## Mg2Si2AsP3 (C2)
r²SCAN results
one-dimensional rms displacement of Mg atoms at 298 K: 0.108 Å
one-dimensional rms displacement of Si atoms at 298 K: 0.083 Å
one-dimensional rms displacement of As atoms at 298 K: 0.089 Å
one-dimensional rms displacement of P atoms at 298 K: 0.088 Å

## SiC2N6H12F6 (guanidinium hexafluorosilicate) (C2/m)
r2SCAN+rVV10 results
one-dimensional rms displacement of Si atoms at 298 K: 0.136 Å
one-dimensional rms displacement of C atoms at 298 K: 0.146 Å
one-dimensional rms displacement of N atoms at 298 K: 0.170 Å
one-dimensional rms displacement of H atoms at 298 K: 0.209 Å
one-dimensional rms displacement of F atoms at 298 K: 0.172 Å

## Zn2P2S7 (C2)
r²SCAN results
one-dimensional rms displacement of Zn atoms at 298 K: 0.118 Å
one-dimensional rms displacement of P atoms at 298 K: 0.094 Å
one-dimensional rms displacement of S atoms at 298 K: 0.112 Å

## Co21Sn2B6 (Fm-3m)
r²SCAN results
one-dimensional rms displacement of Co atoms at 298 K: 0.070 Å
one-dimensional rms displacement of Sn atoms at 298 K: 0.075 Å
one-dimensional rms displacement of B atoms at 298 K: 0.081 Å

## TiRb2TeO6 (R3)
r²SCAN results
one-dimensional rms displacement of Rb atoms at 298 K: 0.115 Å
one-dimensional rms displacement of Ti atoms at 298 K: 0.081 Å
one-dimensional rms displacement of Te atoms at 298 K: 0.073 Å
one-dimensional rms displacement of O atoms at 298 K: 0.098 Å

## HgCu2SiTeS3 (Cm)
r²SCAN results
one-dimensional rms displacement of Si atoms at 298 K: 0.089 Å

## Ga3Rb (I-4m2)
r²SCAN results
one-dimensional rms displacement of Rb atoms at 298 K: 0.138 Å
one-dimensional rms displacement of Ga atoms at 298 K: 0.106 Å

## In2S3 (indium sulfide) (P61)
r2SCAN+rVV10 results
one-dimensional rms displacement of In atoms at 298 K: 0.123 Å
one-dimensional rms displacement of S atoms at 298 K: 0.121 Å

## Al2GaP3 (Cc)
r²SCAN results
one-dimensional rms displacement of Ga atoms at 298 K: 0.083 Å
one-dimensional rms displacement of Al atoms at 298 K: 0.083 Å
one-dimensional rms displacement of P atoms at 298 K: 0.078 Å

## GaCuTeS (I212121)
r²SCAN results
one-dimensional rms displacement of Cu atoms at 298 K: 0.127 Å
one-dimensional rms displacement of Ga atoms at 298 K: 0.100 Å
one-dimensional rms displacement of Te atoms at 298 K: 0.094 Å
one-dimensional rms displacement of S atoms at 298 K: 0.096 Å

## MoV3O6 (R3)
r2SCAN+U results
one-dimensional rms displacement of V atoms at 298 K: 0.063 Å
one-dimensional rms displacement of Mo atoms at 298 K: 0.060 Å
one-dimensional rms displacement of O atoms at 298 K: 0.074 Å

## wurtzite gallium antimonide
r2SCAN+rVV10 results
one-dimensional rms displacement of Ga atoms at 298 K: 0.111 Å
one-dimensional rms displacement of Sb atoms at 298 K: 0.104 Å

## SrTaO2N (strontium tantalum oxynitride) (Cc)
r²SCAN results
one-dimensional rms displacement of Sr atoms at 298 K: 0.083 Å
one-dimensional rms displacement of Ta atoms at 298 K: 0.053 Å
one-dimensional rms displacement of O atoms at 298 K: 0.089 Å
one-dimensional rms displacement of N atoms at 298 K: 0.080 Å

## HfP2S6 (R3)
r2SCAN+rVV10 results
one-dimensional rms displacement of Hf atoms at 298 K: 0.099 Å
one-dimensional rms displacement of P atoms at 298 K: 0.096 Å
one-dimensional rms displacement of S atoms at 298 K: 0.114 Å

## CrBaAsO6 (P312)
r2SCAN+U results
one-dimensional rms displacement of Ba atoms at 298 K: 0.095 Å
one-dimensional rms displacement of Cr atoms at 298 K: 0.073 Å
one-dimensional rms displacement of As atoms at 298 K: 0.072 Å
one-dimensional rms displacement of O atoms at 298 K: 0.091 Å

## Ta2O5 (tantalum pentoxide) (Cm)
r²SCAN results
one-dimensional rms displacement of Ta atoms at 298 K: 0.062 Å
one-dimensional rms displacement of O atoms at 298 K: 0.082 Å

## AlGaMgTe2Se2 (C2)
r2SCAN+rVV10 results
one-dimensional rms displacement of Mg atoms at 298 K: 0.129 Å
one-dimensional rms displacement of Ga atoms at 298 K: 0.111 Å
one-dimensional rms displacement of Al atoms at 298 K: 0.113 Å
one-dimensional rms displacement of Te atoms at 298 K: 0.113 Å
one-dimensional rms displacement of Se atoms at 298 K: 0.113 Å

## RhF4 (rhodium tetrafluoride) (Fdd2)
r²SCAN results
one-dimensional rms displacement of Rh atoms at 298 K: 0.089 Å
one-dimensional rms displacement of F atoms at 298 K: 0.122 Å

## Cd5ZnO6 (C2/m)
r²SCAN results
one-dimensional rms displacement of Cd atoms at 298 K: 0.077 Å
one-dimensional rms displacement of Zn atoms at 298 K: 0.090 Å
one-dimensional rms displacement of O atoms at 298 K: 0.092 Å

## Y(HCO2)3 (R3m)
r²SCAN results
one-dimensional rms displacement of Y atoms at 298 K: 0.073 Å
one-dimensional rms displacement of H atoms at 298 K: 0.196 Å
one-dimensional rms displacement of C atoms at 298 K: 0.100 Å
one-dimensional rms displacement of O atoms at 298 K: 0.107 Å

## K2PbP4O12 (I-4)
r²SCAN results
one-dimensional rms displacement of K atoms at 298 K: 0.156 Å
one-dimensional rms displacement of Pb atoms at 298 K: 0.105 Å
one-dimensional rms displacement of P atoms at 298 K: 0.097 Å
one-dimensional rms displacement of O atoms at 298 K: 0.121 Å

## SnGa2MgAs4 (I-42m)
r2SCAN+rVV10 results
one-dimensional rms displacement of Mg atoms at 298 K: 0.112 Å
one-dimensional rms displacement of Ga atoms at 298 K: 0.102 Å
one-dimensional rms displacement of Sn atoms at 298 K: 0.097 Å
one-dimensional rms displacement of As atoms at 298 K: 0.096 Å

## CdCu2GeSe3S (Cm)
r²SCAN results
one-dimensional rms displacement of Cu atoms at 298 K: 0.136 Å
one-dimensional rms displacement of Cd atoms at 298 K: 0.128 Å
one-dimensional rms displacement of Ge atoms at 298 K: 0.093 Å
one-dimensional rms displacement of Se atoms at 298 K: 0.103 Å
one-dimensional rms displacement of S atoms at 298 K: 0.102 Å

## Ga5As3Se3 (Pmm2)
r2SCAN+rVV10 results
one-dimensional rms displacement of Ga atoms at 298 K: 0.100 Å
one-dimensional rms displacement of As atoms at 298 K: 0.091 Å
one-dimensional rms displacement of Se atoms at 298 K: 0.106 Å

## Be5Te3Se2 (I-4m2)
r²SCAN results
one-dimensional rms displacement of Be atoms at 298 K: 0.098 Å
one-dimensional rms displacement of Te atoms at 298 K: 0.081 Å
one-dimensional rms displacement of Se atoms at 298 K: 0.080 Å

## AlGaS3 (Cmc21)
r2SCAN+rVV10 results
one-dimensional rms displacement of Ga atoms at 298 K: 0.094 Å
one-dimensional rms displacement of Al atoms at 298 K: 0.093 Å
one-dimensional rms displacement of S atoms at 298 K: 0.089 Å

## Cd5HgO6 (C2/m)
r²SCAN results
one-dimensional rms displacement of Hg atoms at 298 K: 0.084 Å
one-dimensional rms displacement of Cd atoms at 298 K: 0.081 Å
one-dimensional rms displacement of O atoms at 298 K: 0.097 Å

## VSnInF6 (P1)
r2SCAN+U+rVV10 results
one-dimensional rms displacement of In atoms at 298 K: 0.154 Å
one-dimensional rms displacement of Sn atoms at 298 K: 0.137 Å
one-dimensional rms displacement of V atoms at 298 K: 0.123 Å
one-dimensional rms displacement of F atoms at 298 K: 0.160 Å

## ZrAsO4 (Cm)
r²SCAN results
one-dimensional rms displacement of Zr atoms at 298 K: 0.072 Å
one-dimensional rms displacement of As atoms at 298 K: 0.074 Å
one-dimensional rms displacement of O atoms at 298 K: 0.105 Å

## IrRh2MgO6 (R3)
r²SCAN results
one-dimensional rms displacement of Mg atoms at 298 K: 0.068 Å
one-dimensional rms displacement of Rh atoms at 298 K: 0.050 Å
one-dimensional rms displacement of Ir atoms at 298 K: 0.048 Å
one-dimensional rms displacement of O atoms at 298 K: 0.065 Å

## InPSe3S (P1)
r2SCAN+rVV10 results
one-dimensional rms displacement of In atoms at 298 K: 0.120 Å
one-dimensional rms displacement of P atoms at 298 K: 0.106 Å
one-dimensional rms displacement of Se atoms at 298 K: 0.128 Å
one-dimensional rms displacement of S atoms at 298 K: 0.128 Å

## Sr(VO)2(PO4)2 (Fdd2)
r2SCAN+U results
one-dimensional rms displacement of Sr atoms at 298 K: 0.085 Å
one-dimensional rms displacement of V atoms at 298 K: 0.064 Å
one-dimensional rms displacement of P atoms at 298 K: 0.061 Å
one-dimensional rms displacement of O atoms at 298 K: 0.083 Å